{"compound": "O₆Re₂Sc", "space_group": "P2₁/c", "system": "crystal structure from r²SCAN, cell edges b, c, a in order of increasing length", "method": "r2SCAN + Boltzmann transport with a constant mean free path", "remark": "this method missed its lab check; so anisotropic that a polycrystal's value can lie far from the mean", "directional mean of the ordinary Hall coefficient for ωcτ ≪ 1 at 295 K (RH < 0 for electrons) [×10⁻¹⁰ m³/C]": -4.43}
{"compound": "180° wall between polar domains on the (21-30) plane of wurtzite CdSe", "system": "IDB* structure, kink-kink separation 2.5 cells, kink-mediated wall motion using the existing kinks", "method": "r2SCAN+rVV10", "remark": "this method missed its lab check", "excess length normal to the domain wall [pm]": 12}
{"compound": "the gas-phase dissociation HfF2(NH3) → HfF(NH3) + F", "method": "ωB97M-V//ωB97X-D3(BJ)", "remark": "not checked against measurements; the spin-orbit correction may lower a closed shell slightly too much", "bond dissociation energy D_0 [eV]": 6.71}
{"compound": "gas-phase reaction cyclo[C(CH3)CH2CH2CH2CH2CH] → cyclo[C(CH3)CHCH2CH2CHCH] + H2", "method": "PBE0-D3(BJ)", "remark": "not checked against measurements", "molar reaction enthalpy at 298 K [kJ/mol]": 127.8, "reaction entropy change, ΔSr, at 298 K and 1 bar [J/(mol K)]": 125}
{"compound": "InMe3 adsorbed on bare Ge(100), with buckled dimers (p(2×2))", "system": "coverage 0.78 per nm², reacted: split into InC2H6 (on Ge) and CH3 (on Ge), 1 In-C bond opened", "method": "r2SCAN+rVV10", "adsorbate Bader charge (all original atoms) [e]": -0.05, "E_vac(after adsorption) − E_vac(before adsorption) [eV]": -0.49}
{"compound": "amorphous InGaZnO_x (In/Ga/Zn molar ratio 1/2/1)", "system": "Ga atom (bonded to 5 O; to 6 O without the defect; 2.11 Å from the defect) at an O vacancy (charge +2; the missing O was bonded to 1 In and 2 Ga; nearest metals Ga at 2.1 Å, In at 2.4 Å, Ga at 2.5 Å, Ga at 3.2 Å and Ga at 3.4 Å)", "method": "DFT (r2SCAN)", "remark": "such values missed their lab check; a learned potential made the glass", "⁷¹Ga quadrupole coupling constant (C_Q) [MHz]": -22.5, "ηQ": 0.07}
{"compound": "substitutional N at the O site in amorphous In₂O₃", "system": "site mean", "method": "DFT (r2SCAN)", "remark": "a learned potential made the glass; not checked against measurements, and a related check on crystals missed; a single hole may be bound too weakly", "donor ionization energy (1+/0) [eV]": 0.15, "(0/1−) acceptor level below the conduction band [eV]": 0.08, "(1+/0) donor level above the valence band [eV]": 0.91, "acceptor ionization energy (0/1−) [eV]": 0.98}
{"compound": "Cl2 adsorbed on fluorinated wurtzite ZnO(10-10), with 11.9 F per nm²", "system": "coverage 0.75 per nm², intact", "method": "r2SCAN+rVV10", "remark": "the surface is metastable, as it has a lower form", "total Bader charge summed over the adsorbate atoms, net of nuclear charge [e]": 0.02, "E_vac(after adsorption) − E_vac(before adsorption) [eV]": -0.17}
{"compound": "Mo–ligand bond scission in Mo(CH₃C(CH₂)(CH₃)N)* forming Mo* and CH₃C(CH₂)(CH₃)N* on Mo₅Si₃(110) with Si termination", "method": "RPBE//rev-vdW-DF2", "remark": "this method puts whole depositions too far uphill", "reaction energy at infinite separation of the adsorbed species [eV]": 0.44}
{"compound": "ordered Hf₀.₅Zr₀.₅O₂", "space_group": "P2₁", "system": "Mg dopant on a Hf site, atomically ordered alloy", "method": "DD-RSH-CAM", "remark": "the carriers may be the host's own; a charge may not be stable", "q_max (stable charge states) [e]": 2}
{"compound": "amorphous SiO₂ with a surface OH density of 4.1 nm⁻²", "system": "band of the torsion of OH bonded to Si (one mode per cell) at the reacting site before the step O-H* + O-Hf(C5H5)(NMe2)2* → (O)2Hf(C5H5)(NMe2)* + HNMe2 (earlier: HfCp(NMe2)3 binds at O-H and loses NMe2 as HNMe2), 1.5 nm² supercell", "method": "DFT (PBEsol)", "remark": "not checked against measurements; one small patch, and a learned potential made the glass", "integrated IR absorption intensity per cell, polarised along the surface normal [km/mol]": 5.9}
{"compound": "amorphous InGaZnO_x (In/Ga/Zn molar ratio 1/4/1)", "system": "Zn atom (neighbours O at 1.90, 1.99, 2.01 and 2.13 Å; H at 1.74 Å; nearest metal Zn at 2.96 Å; 1.74 Å from the defect) at interstitial H (charge 0; as H on metal; nearest metals Zn at 1.7 Å, Zn at 1.8 Å, Ga at 2.9 Å, Ga at 3.0 Å and In at 3.1 Å)", "method": "DFT (r2SCAN)", "remark": "a learned potential made the glass; the structure isn't a minimum in HSE06; the isotropic part lacks core polarization; this form is never the stable one in HSE06", "isotropic value of the ⁶⁷Zn hyperfine A tensor [MHz]": -47.0, "principal ⁶⁷Zn hyperfine coupling constant of smallest magnitude [MHz]": -31.8, "zinc-67 principal hyperfine parameter A of intermediate magnitude [MHz]": -43.2, "⁶⁷Zn hyperfine principal value (largest in magnitude) [MHz]": -65.9}